Computed values

formula	symmetry	method	remark	result
SrCa4Si2	Pmc21	r2SCAN	-	maximum local moment m_max 0.13 μ_B; saturation magnetization 0.02 T; absolute value of the spin polarization at E_F 30 %
Li3MnAl2NbO7	R3m, no. 160	r2SCAN+U	-	maximum local moment m_max 3.73 μ_B; saturation magnetization 0.00 T; energy by which FM order is favored over the best competing order -385 meV per magnetic atom
HfMoFe4Ga2	P4/mmm	r2SCAN	-	maximum local moment m_max 2.23 μ_B; saturation magnetization 0.00 T; absolute value of the spin polarization at E_F 0.00 %; energy by which FM order is favored over the best competing order -165 meV per magnetic atom
Ti4MoNi3	Cmcm, no. 63	r2SCAN	the magnetic order is undecided	maximum local moment m_max 0.39 μ_B; saturation magnetization 0.05 T; absolute value of the spin polarization at E_F 0.00 %; energy by which FM order is favored over the best competing order 0.0 meV per magnetic atom
CaMn2GeN4	Pm, no. 6	r2SCAN	-	maximum local moment m_max 3.59 μ_B; saturation magnetization 0.00 T; energy by which FM order is favored over the best competing order -174 meV per magnetic atom
NiSi2O5	P1, no. 1	r2SCAN+U	the magnetic order is undecided	maximum local moment m_max 1.67 μ_B; saturation magnetization 0.07 T; energy by which FM order is favored over the best competing order -74 meV per magnetic atom
Ta3Cr2Be12C10	P4/mmm, no. 123	r2SCAN	-	maximum local moment m_max 2.27 μ_B; saturation magnetization 0.00 T; absolute value of the spin polarization at E_F 0.00 %; energy by which FM order is favored over the best competing order -76.6 meV per magnetic atom
LiMn6O12	P2/m, no. 10	HSE06	the magnetic order is undecided	maximum local moment m_max 3.24 μ_B; saturation magnetization 0.47 T
KBaFeRu3As4	Pmm2, no. 25	r2SCAN	-	maximum local moment m_max 2.59 μ_B; saturation magnetization 0.00 T; absolute value of the spin polarization at E_F 0.00 %; energy by which FM order is favored over the best competing order -145 meV per magnetic atom
Mn3Te4	Fd-3m, no. 227	r2SCAN	-	maximum local moment m_max 4.32 μ_B; saturation magnetization 0.76 T; absolute value of the spin polarization at E_F 100 %; energy by which FM order is favored over the best competing order 7 meV per magnetic atom
CrRh3O6	P21/c, no. 14	r2SCAN+U	-	maximum local moment m_max 2.43 μ_B; saturation magnetization 0.00 T; energy by which FM order is favored over the best competing order -26 meV per magnetic atom
Cu12Fe17RuO40	C2/m, no. 12	r2SCAN	-	maximum local moment m_max 3.77 μ_B; saturation magnetization 0.00 T; energy by which FM order is favored over the best competing order -250 meV per magnetic atom
Na3AcOs2Si2O12	Pn-3, no. 201	HSE06	-	maximum local moment m_max 1.35 μ_B; saturation magnetization 0.00 T; energy by which FM order is favored over the best competing order -65 meV per magnetic atom
YMnCo2B2	P6/mmm, no. 191	r2SCAN	the magnetic order is undecided	maximum local moment m_max 2.29 μ_B; saturation magnetization 0.17 T; absolute value of the spin polarization at E_F 6 %; energy by which FM order is favored over the best competing order -6 meV per magnetic atom
Ru4GeAs3	R3	r2SCAN	-	maximum local moment m_max 0.24 μ_B; saturation magnetization 0.09 T; absolute value of the spin polarization at E_F 73 %; energy by which FM order is favored over the best competing order 7 meV per magnetic atom
MgTiNb2	P21/m, no. 11	r2SCAN	the magnetic order is undecided	maximum local moment m_max 0.94 μ_B; saturation magnetization 0.03 T; absolute value of the spin polarization at E_F 2 %